Calculated properties

ωB97X-D3(BJ) predicts that the reactant complex of the gas-phase oxidative addition RhCl(CO)2 + N2H4 → Rh(NH2)2Cl(CO)2 (singlet) has a N-N distance (bond that the reaction breaks) of 1.44 Å, a N-N Mayer bond order (bond that the reaction breaks) of 1.08, a Rh-N distance (shorter bond that the reaction forms) of 2.13 Å, a Rh-N Mayer bond order (shorter bond that the reaction forms) of 0.41, a Rh-N distance (longer bond that the reaction forms) of 2.97 Å and a Rh-N Mayer bond order (longer bond that the reaction forms) of 0.03.
ωB97X-D3(BJ) predicts that the formation of Ru(NH₂)₂(CO)₃ from Ru(CO)₃ and N₂H₄ by gas-phase oxidative addition has a N-N distance (broken bond, in the product) of 2.68 Å, a N-N Mayer bond order (broken bond, in the product) of 0.00, a Ru-N distance (new bond in the product) of 1.98 Å, a Ru-N Mayer bond order (new bond in the product) of 0.93 and a Hirshfeld charge on the Ru in the product of 0.42 e.
ωB97X-D3(BJ) predicts that the gas-phase oxidative addition Rh(acac)(CO) + N2H4 → Rh(acac)(NH2)2(CO) (acac: acetylacetonate) has a N-N distance (broken bond, in the product) of 3.15 Å, a N-N Mayer bond order (broken bond, in the product) of 0.07, a Rh-N distance (shorter new bond in the product) of 1.93 Å, a Rh-N Mayer bond order (shorter new bond in the product) of 1.11, a Rh-N distance (longer new bond in the product) of 1.98 Å and a Rh-N Mayer bond order (longer new bond in the product) of 1.09.
ωB97X-D3(BJ) gives the transition state of the gas-phase oxidative addition Rh(acac)(CO) + N2H4 → Rh(acac)(NH2)2(CO) (singlet path; acac: acetylacetonate) (remark: spin-contaminated) a N-N distance (breaking bond) of 1.94 Å, a N-N Mayer bond order (breaking bond) of 0.58, a Rh-N distance (shorter forming bond) of 1.98 Å, a Rh-N Mayer bond order (shorter forming bond) of 0.74, a Rh-N distance (longer forming bond) of 2.31 Å and a Rh-N Mayer bond order (longer forming bond) of 0.47.
ωB97X-D3(BJ) predicts that gaseous N2 (name: nitrogen) has a N-N distance of 1.091 Å.